When the formation of MoH(O)(SiH3O)F2 from MoO2F2 and SiH4 via gas-phase addition is calculated with CCSD(T)//ωB97X-D3(BJ) (remark: not checked against measurements), the reaction enthalpy at 298 K is -30.4 kJ/mol.
We ran HSE06 on a fluorine atom occupying an oxygen lattice site in theta-Al2O3 (C2/m) (charge 0, spin 1/2, on the O site with 3 Al at a mean 1.79 Å, about Cs symmetry, nucleus: Al with 6 O at 1.84 to 2.01 Å, 3.23 Å from the atom with the most spin, mean of 2 alike) (remark: this charge is never the stable one; the isotropic part lacks core polarization) and found that its isotropic ²⁷Al hyperfine coupling a is 28.8 MHz and its axial ²⁷Al hyperfine coupling b (A∥ = a + 2b) is 1.40 MHz.
We ran r²SCAN on an O atom (bonded to 2 In, 1 Ga and 1 Zn; 3.32 Å from the defect) at an O vacancy holding one H (charge +1; as H on metal; the missing O was bonded to 1 In, 1 Ga and 1 Zn; nearest metals Ga at 2.0 Å, Zn at 2.3 Å, In at 2.7 Å, Zn at 3.3 Å and Zn at 3.5 Å) in a-InGaZnO (In:Ga:Zn = 1:3:6) (remark: such values missed their lab check; a learned potential made the glass; includes a lasting rearrangement of the glass) and found that its quadrupole coupling C_Q of ¹⁷O is 4.37 MHz and its field-gradient asymmetry η is 0.25.
We ran r²SCAN on a defect pair of a lithium atom occupying a zinc lattice site and a lithium atom occupying a zinc lattice site in InGaZnO4 (P2/m) (ordered-cation model, ground-state structure for each q) (remark: the supercell may bias an open shell's anisotropy; not checked against measurements) and found that its slope of the formation energy with tensile biaxial strain in the (001) plane (charge -1, Fermi level at the valence band top) is -18 meV/% and its slope of the formation energy with tensile strain under uniaxial stress along [100] (charge -1, Fermi level at the valence band top) is -8 meV/%.
We ran transition-state theory on ωB97M(2)//PBE0-D3(BJ) on the gas-phase reaction Pt(MeCp)Me3 + NH3 → Pt(MeCp)Me2(NH2) + CH4 (remark: not checked against measurements; the barrier from the reactants' complex may be much higher) and found that its log10 of the rate per molecule in s⁻¹ under 100 Pa of the co-reactant (200 °C) is -21.2, its log10 of the rate per molecule in s⁻¹ under 100 Pa of the co-reactant (300 °C) is -17.0 and its log10 of the rate per molecule in s⁻¹ under 100 Pa of the co-reactant (400 °C) is -14.1.
We ran r2SCAN+rVV10 on polar o-HfO2 with 3.12% of the cations replaced by Mg and 1.56% of the O sites left vacant as compensation ((111) thin film, in-plane biaxial strain -3%, one Hf31MgO63 quasirandom supercell, homogeneous ferroelectric switching along the polar/spacer layer-exchange path) (remark: not checked against measurements) and found that its switching barrier is 50.2 meV per formula unit, its energy of the reversed state relative to the start, with the dopants left in place is 30.9 meV per formula unit, its spontaneous polarization (half the charge switched along c) is 56.1 μC/cm² and its spontaneous polarization (normal to the film) is 33.9 μC/cm².
When a neutral K atom interacting with a neutral In atom in vacuum (lowest electronic state found, classical scattering, repulsive part of the potential, K projectile on a stationary In target, lab-frame energy) is calculated with scalar-relativistic r2SCAN (remark: not checked against measurements), the nuclear stopping cross section (at 134 eV) is 229 eV Å², the nuclear stopping cross section (at 402 eV) is 402 eV Å², the nuclear stopping cross section (at 1341 eV) is 704 eV Å² and the nuclear stopping cross section (at 4022 eV) is 1040 eV Å².
We ran transition-state theory on HSE06-D3(BJ)//r2SCAN+rVV10 with a CCSD(T) cluster correction on the etch step (*O)2Si(CH3)2 + H2O(g) → (*O)Si(CH3)2(OH) + *OH (H2O breaking the Si-O back bond) on amorphous SiO2 functionalized with Si-CH3 at 4.1 groups per nm² (fourfold-coordinated Si, initially 1.64/1.65 Å from its O neighbors and 1.84/1.85 Å from its C neighbors, 1.64 Å bond dissociates, 1.45 nm² simulation cell) (remark: r2SCAN+rVV10 missed its lab check on barriers; a higher saddle may lie on the way; may include the release of crowding strain; one patch of a glass that a learned potential made; one site of one small amorphous model) and found that its log10 of the rate of crossing the barrier in s⁻¹ (from the gas at 1 Torr, per free site, 25 °C) is -19.7, its log10 of the rate of crossing the barrier in s⁻¹ (from the gas at 1 Torr, per free site, 250 °C) is -10.3, its log10 of the rate of crossing the barrier in s⁻¹ (from the gas at 1 Torr, per free site, 600 °C) is -5.2, its log10 of the rate constant of crossing the barrier in s⁻¹ (from the adsorbed state, 25 °C) is -15.8, its log10 of the rate constant of crossing the barrier in s⁻¹ (from the adsorbed state, 250 °C) is -4.1 and its log10 of the rate constant of crossing the barrier in s⁻¹ (from the adsorbed state, 600 °C) is 2.1.
When the reaction Ta(C2H4)I4* → TaI4* + C2H4* on Al-terminated Al3Ta(110) is calculated with harmonic transition-state theory on optB88-vdW//rev-vdW-DF2 (remark: the same calculation in rev-vdW-DF2 missed its lab check on barriers), the log10 of the forward rate constant in s⁻¹ (200 °C) is 10.2, the log10 of the forward rate constant in s⁻¹ (300 °C) is 10.6, the log10 of the forward rate constant in s⁻¹ (400 °C) is 11.0 and the log10 of the backward rate constant in s⁻¹ (300 °C, per site at unit coverages) is 2.6.
When the reaction tmm* → CH2C(CH)CH2* + H* on Ru(10-11) (tmm: trimethylenemethane) is calculated with optB88-vdW//rev-vdW-DF2 (remark: not checked against measurements), the reaction energy (each species adsorbed separately) is -0.04 eV.
We ran HISS on Cl_O in amorphous In-Ga-Zn-O (In:Ga:Zn = 1:4:1) (host O site (original neighbors: Ga 1.82 Å, Zn 1.96 Å, In 2.08 Å), Fermi level: CBM, references: 1/2 Cl2, 1/2 O2) (remark: a learned potential made the glass; not checked against measurements; one site in one model; includes a lasting rearrangement of the glass) and found that its formation energy (charge -1) is 3.18 eV.
We ran r2SCAN+rVV10//rev-vdW-DF2 on Mo(CH3)Cl4* → MoCl4* + CH3* on Mo(321) (remark: the same calculation in rev-vdW-DF2 missed its lab check; only an estimate, as no saddle converged) and found that its activation barrier from the adsorbed reactant is 0.06 eV.
When one Nb atom on a free-standing trigonal-prismatic (1H) MoSe2 monolayer with two adjacent Se top-bottom pairs missing (landing site, 77 atoms in the sheet supercell) is calculated with HSE06+rVV10 on r2SCAN+rVV10 geometries, the highest filled level relative to the vacuum (on the atom's side) is -5.41 eV and the lowest empty level relative to the vacuum (on the atom's side) is -4.70 eV.
We ran r²SCAN on a free-standing (111) nanofilm (thickness 0.67 nm) of Ir (Fm-3m) (3-atomic-layer-thick film) and found that its relaxed interlayer spacing (layers 1 and 2 from the top) is 2.158 Å and its relaxed interlayer spacing (layers 2 and 3 from the top) is 2.158 Å.
We ran ωB97M-V//ωB97X-D3(BJ) on gas-phase ligand exchange between SiCl4 and SiH4 to form SiHCl3 and SiH3Cl and found that its Eckart tunneling factor at the highest transition state (100 °C) is 1, its Eckart tunneling factor at the highest transition state (200 °C) is 1, its Eckart tunneling factor at the highest transition state (300 °C) is 1 and its Eckart tunneling factor at the highest transition state (400 °C) is 1.
When an O atom (bonded to 3 Ga at 1.84 to 2.03 Å) in a-GaZnO (Ga:Zn = 5:1) (quenched structure 1, no defects) is calculated with HSE06 on r2SCAN geometries (remark: such values missed their lab check; a learned potential made the glass), the quadrupole coupling C_Q of ¹⁷O is 5.51 MHz.
We ran LDA on rutile TiO2 with 2 Al for Ti and 1 O vacancy in 16 formula units (lowest arrangement found, (101) film at -2% biaxial strain, space group P1) (remark: not checked against measurements; the rutile cell can't hold a distortion that may lower it; for one orientation of the dopants) and found that its strain energy relative to the stress-free cell is 27.2 meV per formula unit and its mean in-plane stress (positive if tensile) is -7.5 GPa.
When Ge (Fd-3m) ([221] tensile deformation with full transverse and shear relaxation) is calculated with r²SCAN, the true tensile stress (at 15% tensile strain) is 13.4 GPa, the true tensile stress (at 17.5% tensile strain) is 14.1 GPa, the true tensile stress (at 20% tensile strain) is 14.4 GPa, the true tensile stress (at 22.5% tensile strain) is 14.4 GPa, the true tensile stress (at 25% tensile strain) is 14.2 GPa and the true tensile stress (at 27.5% tensile strain) is 10.5 GPa.
We ran HSE06 on r2SCAN geometries on an In atom (neighbours O at 2.05, 2.13, 2.13, 2.28 and 2.28 Å; nearest metal In at 3.21 Å; 5.41 Å from the defect) at an O vacancy (charge +1; the missing O was bonded to 3 In; nearest metals In at 1.9 Å, In at 2.0 Å, In at 2.9 Å, In at 3.6 Å and In at 3.7 Å) in In2O3 (amorphous) (remark: a learned potential made the glass; it may ionize in a larger cell; this form is never the stable one in HSE06) and found that its net s spin on the atom (in its PAW sphere) is 0.003 electrons, its net p spin on the atom (in its PAW sphere) is 0.001 electrons and its net d spin on the atom (in its PAW sphere) is 0.000 electrons.
We ran r²SCAN on interstitial H in HfO2 (Pca21) (net spin 1 μB at charge 0 and 0 μB at charge -1, in a metastable form at charge 0) (remark: one charge is never the lowest (negative U); such values missed their lab check) and found that its relaxation energy (charge 0, from the geometry of charge -1) is 1.64 eV, its Huang Rhys factor (charge 0, from the geometry of charge -1) is 61, its effective phonon energy (charge 0, along the 0/-1 configuration coordinate) is 24 meV, its relaxation energy (charge -1, from the geometry of charge 0) is 2.27 eV, its Huang Rhys factor (charge -1, from the geometry of charge 0) is 70 and its effective phonon energy (charge -1, along the 0/-1 configuration coordinate) is 30 meV.
When an isolated pair of neutral I and Xe atoms (lowest electronic state found, relative to the separate atoms) is calculated with scalar-relativistic CCSD(T) (remark: not checked against measurements), the interaction energy (2.4 Å apart) is 3.240 eV, the interaction energy (2.6 Å apart) is 1.605 eV, the interaction energy (2.8 Å apart) is 0.765 eV, the interaction energy (3 Å apart) is 0.344 eV, the interaction energy (3.25 Å apart) is 0.106 eV and the interaction energy (3.5 Å apart) is 0.013 eV.
When an individual Cu adatom on a one-atom-thick Zn overlayer lattice-matched to its Cu(100) substrate is calculated with r2SCAN+rVV10 (remark: the added element's arrangement is assumed), the distance to the nearest Zn atom (at its lowest site) is 2.41 Å, the height above the clean surface's outermost atom (at its lowest site) is 1.61 Å, the Bader charge (at its lowest site) is -0.13 e and the magnitude of its Hirshfeld spin moment (at its lowest site) is 0.00 μB.
When the first intermediate in the aqueous cleavage of the Si-N bond of SiCl(OH)2-NHSiH3 (a cluster model of nitride with leftover Cl) by water (3 further explicit waters, in pure water, associative path; at this point: adduct) is calculated with ωB97M-V/SMD//B3LYP-D4, the Si-N Wiberg bond order (bond to the leaving group) is 0.79, the intrinsic atomic orbital charge on the central Si is 1.75 e and the intrinsic atomic orbital charge on the leaving N is -1.19 e.
We ran r2SCAN+rVV10 on polar orthorhombic (Pca21) Hf0.5Zr0.5O2 with Sc on 12.5% of the cation sites and Nb on 12.5% of the cation sites (zero pressure, one Hf12Zr12Sc4Nb4O64 SQS) and found that its density is 7.556 g/cm³ and its effective polar phonon frequency is 306 cm-1.
When c-CeO2(111) (fluorite, Fm-3m, free-standing slab, 5 cation layers) (H2O coverage of 5 per 51 Å² on each side) is calculated with r2SCAN+rVV10 (remark: not checked against measurements), the mean cation Bader charge in cation layer 1 (counted from the surface, mean of both faces) is 2.40 e, the mean cation Bader charge in cation layer 2 (counted from the surface, mean of both faces) is 2.39 e and the mean cation Bader charge in cation layer 3 (counted from the surface, mean of both faces) is 2.39 e.
When one impact of a neutral 25 eV He atom on ML MoS2 (incident along the normal, aimed at a point 0.1 Å from the highest Mo atom, on a line that passes 1.77 Å from S at the top and 1.80 Å from S at the top, slab at 0 K) is calculated with r2SCAN molecular dynamics (remark: not checked against measurements; one trajectory, not a mean), the number of the slab's bonds left broken is 0.00.
When the gas-phase ion-pair formation e⁻ + SiMe2(NCO) → SiMe(NCO)⁺ + CH3⁻ + e⁻ is calculated with B2GP-PLYP-D3(BJ)//ωB97X-D3(BJ) (remark: not checked against measurements), the thermochemical threshold energy at 0 K is 10.67 eV.
When the initial uptake of bis(ethylcyclopentadienyl)ruthenium after the inhibitor 3-hexyne (100 Pa; a full layer wherever it stays) on clean ruthenium (0001) versus OH-terminated amorphous Al2O3 (7.2 OH/nm²) (under 10 Pa of precursor) is calculated with transition-state theory on rev-vdW-DF2//r2SCAN+rVV10 (no better than guessing on published processes) (remark: this method missed its lab check on sticking probabilities; first steps on ideal surfaces, not a film's selectivity; one patch of a glass that a learned potential made; the slab has a lower form; this approach missed its lab check on selectivity; uptake on Ru(0001) is rough), the log10 of the uptake rate on Ru(0001) over that on Al2O3 (150 °C) is -1.3, the log10 of the uptake rate on Ru(0001) over that on Al2O3 (250 °C) is -1.0 and the log10 of the uptake rate on Ru(0001) over that on Al2O3 (350 °C) is -0.7.
We ran rev-vdW-DF2 on r2SCAN+rVV10 geometries on one vanadium atom on an unsupported 1T-HfSe2 monolayer with two selenium vacancies, one on each side, at the closest possible distance (remark: the same calculation in r2SCAN+rVV10 missed its lab check; the top is a crossing of two electronic states; the empty opening is metastable) and found that its energy relative to the free atom (at the transition state for passing through) is -3.08 eV and its energy relative to an adatom on the pristine sheet (at the transition state for passing through) is 0.51 eV.
We ran PBEsol on the band of the symmetric Ge-H stretch of GeH3 bonded to Ge (one mode per cell) at the reacting site after the step GeH4(g) → GeH3* + H* (at the two atoms of one dimer (bare Ge and bare Ge)) on (2×1) Si(001) with H termination everywhere else (cell area 2.4 nm²) (remark: the product may have lower forms) and found that its harmonic wavenumber is 2060 cm-1.
We ran RPBE ΔSCF on r2SCAN+rVV10 geometries on a surface Ru atom (bonded to 6 Al and 4 Ru, and to W of the adsorbate; 0.1 Å above the adsorbate-free surface's top heavy atom) beside reacted WF6 (split into F4W (on Al and Ru) and 2 × F (on Al and Ru)) on clean RuAl(110) (adsorption density 1.00 nm⁻²) (remark: its lab check passed, but had no case like this; other products may be lower) and found that its core-level Ru 3d5/2 binding-energy shift (relative to the substrate's own line) is 0.75 eV.
We ran r2SCAN-D4//ωB97X-D3(BJ) on the gas-phase dissociative ionization e⁻ + AlCl(NMe3) → Al(NMe3)⁺ + Cl + 2 e⁻ (remark: not checked against measurements) and found that its thermochemical threshold energy at 0 K is 9.92 eV.